First-principles data

## TiTl2O5 [Pnma, orthorhombic], (101) surface, against: water
r²SCAN results
ionization potential (semilocal DFT): 6.78 eV
semi-local DFT electron affinity (EA): 5.81 eV